Calculated properties

SiC (P63/mmc); RPA@r2SCAN; formation energy per atom: 0.24 eV/atom; vs experiment: SiC (β, F-43m): formation enthalpy -66.88 kJ/mol (298 K)
cubic MgMnAu$_2$ (Fm$\bar{3}$m); WC; formation energy per atom: -0.28 eV/atom
Co4Ga (I4/m); MACE-MPA-0 (machine-learned potential); formation energy per atom: -0.08 eV/atom
trigonal Ti$_2$MoSe$_2$Te$_4$ (P3m1); rVV10; formation energy per atom: -0.54 eV/atom
trigonal Ta$_2$TiSiC$_4$ (P3m1); SCAN; formation energy per atom: -0.12 eV/atom
rhombohedral NbAs$_6$O$_{12}$ (R$\bar{3}$); HSE (remark: doubtful: it includes the strain energy of another functional's geometry); formation energy per atom: -1.44 eV/atom
monoclinic C$_2$HgN$_2$S$_2$ (C2/m); SevenNet-l3i5+D3(BJ) (machine-learned potential); formation energy per atom: 0.22 eV/atom; vs experiment: formation enthalpy 200.8 kJ/mol (298.15 K)
tetragonal Li$_3$Mg (I4/mmm); MACE-MPA-0 (machine-learned potential); formation energy per atom: -0.03 eV/atom
CrV2NbN4 (I-4m2); GGA-PBEsol (remark: doubtful); formation energy per atom: -1.02 eV/atom
hexagonal ZrV$_2$ (P6/mmm); LDA; formation energy per atom: 0.36 eV/atom
tetragonal Ni$_4$Au$_3$ (I4/mmm); GGA-PBEsol; formation energy per atom: 0.09 eV/atom
tetragonal Ca$_3$PBrCl$_2$ (P4/mmm); HSE; formation energy per atom: -2.08 eV/atom
tetragonal AgBGeO$_4$ (I$\bar{4}$); PBEsol+D3(BJ); formation energy per atom: -1.57 eV/atom
orthorhombic Co$_2$InAg$_3$Ru$_4$ (Amm2); r2SCAN+rVV10 (remark: doubtful: it includes the strain energy of another functional's geometry); formation energy per atom: 0.28 eV/atom
Co10CuNi (Cm); r²SCAN (remark: doubtful: it includes the strain energy of another functional's geometry); formation energy per atom: 0.03 eV/atom
tetragonal MnCo$_4$Pd$_4$ (I4/mmm); MACE-MPA-0 (machine-learned potential); formation energy per atom: -0.03 eV/atom
tetragonal Ca$_2$Ir$_4$ZnPb$_3$ (P$\bar{4}$m2); PET-OMAD-S (machine-learned potential); formation energy per atom: -0.02 eV/atom
tetragonal Ru$_4$AgGa$_5$ (P4/mmm); r2SCAN+SOC; formation energy per atom: -0.26 eV/atom
orthorhombic Co$_5$Hg (Cmmm); MACE-MPA-0 (machine-learned potential); formation energy per atom: 0.27 eV/atom
Hf3Au (P4/mmm); GGA-PBEsol; formation energy per atom: -0.32 eV/atom
tetragonal GdZnAsO (P4/nmm); GGA-PBEsol; formation energy per atom: -1.87 eV/atom
VFeAu4 (Cmmm); LDA (remark: doubtful: it includes the strain energy of another functional's geometry); formation energy per atom: 0.07 eV/atom
In2SbTe3 (P-3m1); rev-vdW-DF2; formation energy per atom: -0.22 eV/atom
monoclinic Ti$_2$TaSiGe$_5$ (C2); HSE; formation energy per atom: -0.42 eV/atom
trigonal Pt2NiIrAl6 (P3m1); HSE; formation energy per atom: -0.98 eV/atom
SnIn4Se7 (P-3m1); HSE (remark: doubtful: it includes the strain energy of another functional's geometry); formation energy per atom: -0.54 eV/atom
hexagonal LaLiGa (P6$_3$/mmc); PET-OMAD-S (machine-learned potential); formation energy per atom: -0.39 eV/atom
tetragonal CrFe$_5$In$_2$ (I4/mmm); r²SCAN (remark: doubtful); formation energy per atom: 0.22 eV/atom
La2ScAlSe6 (Fm-3m); AM05 (remark: doubtful: it includes the strain energy of another functional's geometry); formation energy per atom: -1.32 eV/atom
rhombohedral Ni$_5$CuSb$_2$ (R3m), R3m ordered phase, 25% dissimilar pairs; r²SCAN; formation energy per atom: 0.04 eV/atom
tetragonal ScPt$_5$As (P4/mmm); r2SCAN+rVV10; formation energy per atom: -0.81 eV/atom
orthorhombic Ag$_2$Cu$_4$Ir (Imm2); r²SCAN; formation energy per atom: 0.20 eV/atom